Calculated properties

compound, space group, method, remark, formation energy per atom [eV/atom]
BePb2SSe2, P-3m1, MS2, doubtful: it includes the strain energy of another functional's geometry, -0.35